Simulation summary

According to r2SCAN+rVV10 with HSE06 band edges, I4/mmm La2BiO2(101) on P63/mmc BaAgSb(10-12) (remark: this method failed a lab check: a barrier's change between two metals on one substrate) has an electron injection barrier of 0.62 eV and a hole injection barrier of -0.26 eV.
At the r2SCAN+rVV10 with HSE06 band edges level, monolayer molybdenum ditelluride in contact with gallium(010) (remark: this method failed a lab check: a barrier's change between two contacts, against spectra) shows an electron injection barrier of 0.494 eV and a hole injection barrier of 0.882 eV.